At the ωB97M-V/SMD//B3LYP-D4 with 12 explicit outer waters and a learned potential's vibrations level, the aqueous conversion of [Sc(C4H4O6)(H2O)4]⁺ (pentagonal bipyramidal, singlet, ligand bound by 1 alcohol OH and 2 carboxyl O, protonated at alcohol O and coordinated alcohol O) to [Sc(C4H4O6)(H2O)5]⁺ (square antiprismatic, singlet, ligand bound by 1 alcohol OH and 2 carboxyl O, protonated at alcohol O and coordinated alcohol O) (balanced by liquid water; ligand, in any protonation state: L-tartrate) (remark: not checked against measurements; unsure by about 10 kJ/mol) shows a change in standard Gibbs free energy at 25 °C of 5.0 kJ/mol.

According to r2SCAN-D4/SMD//B3LYP-D4 with no outer waters, the aqueous conversion of [Cu(H2P2O7)(H2O)5] (octahedral, doublet, ligand bound by 1 phosphoryl O, protonated at phosphoryl O ×2) to [Cu(H2P2O7)(H2O)3] (square pyramidal, doublet, ligand bound by 2 phosphoryl O, protonated at phosphoryl O ×2) (balanced by liquid water; ligand, in any protonation state: pyrophosphate) (remark: not checked against measurements) has a change in standard Gibbs free energy at 25 °C of -9.5 kJ/mol.

According to r2SCAN-D4/SMD//B3LYP-D4 with no outer waters, the aqueous conversion of [Ga(C2H8N2)(OH)(H2O)3]²⁺ (octahedral, singlet, ligand bound by 2 amine N) to [Ga(C2H8N2)(OH)(H2O)2]²⁺ (trigonal bipyramidal, singlet, ligand bound by 2 amine N) (balanced by liquid water; ligand, in any protonation state: ethylenediamine) (remark: not checked against measurements) has a change in standard Gibbs free energy at 25 °C of 16.4 kJ/mol.

At the PBE0-D3(BJ)/SMD//B3LYP-D4 with no outer waters level, the aqueous conversion of [Sc(OH)4(H2O)2]⁻ (distorted octahedral, singlet) to [Sc(OH)4(H2O)]⁻ (trigonal bipyramidal, singlet) (H₂O(l) used to balance the equation) (remark: not checked against measurements) shows a change in standard Gibbs free energy at 25 °C of -16.3 kJ/mol.

At the ωB97M-V/SMD//B3LYP-D4 with no outer waters level, the aqueous conversion of [Bi(CH3N5)(OH)(H2O)5]²⁺ (distorted pentagonal bipyramidal, singlet, ligand bound by 1 ring N, protonated at ring N) to [Bi(CH3N5)(OH)(H2O)4]²⁺ (pentagonal pyramidal, singlet, ligand bound by 1 ring N, protonated at ring N) (balanced by liquid water; ligand, in any protonation state: 5-aminotetrazolate) (remark: not checked against measurements) shows a change in standard Gibbs free energy at 25 °C of -1.0 kJ/mol.

According to LC-ωPBE-D3(BJ)/SMD//B3LYP-D4 with no outer waters, the aqueous conversion of [HfF2(OH)3(H2O)]⁻ (octahedral, singlet) to [HfF2(OH)3(H2O)2]⁻ (pentagonal bipyramidal, singlet) (balanced by liquid water) (remark: not checked against measurements) has a change in standard Gibbs free energy at 25 °C of 36.5 kJ/mol.

At the r2SCAN-D4/SMD//B3LYP-D4 with no outer waters level, the aqueous conversion of [MoO(O2)2(H2O)2] (distorted pentagonal bipyramidal, singlet, ligand bound by 4 O) to [MoO(O2)2(H2O)] (pentagonal pyramidal, singlet, ligand bound by 4 O) (balanced by liquid water; ligand, in any protonation state: peroxide) (remark: not checked against measurements) shows a change in standard Gibbs free energy at 25 °C of 8.5 kJ/mol.

According to ωB97M-V/SMD//B3LYP-D4 with 12 explicit outer waters and a learned potential's vibrations, the aqueous conversion of [B(C3H3O4)(OH)2(H2O)] (tetrahedral, singlet, ligand bound by 1 carboxyl O, protonated at carboxyl O) to [B(C3H3O4)(OH)2] (trigonal planar, singlet, ligand bound by 1 carboxyl O, protonated at carboxyl O) (balanced by liquid water; ligand, in any protonation state: malonate) (remark: not checked against measurements; unsure by about 10 kJ/mol) has a change in standard Gibbs free energy at 25 °C of 15.0 kJ/mol.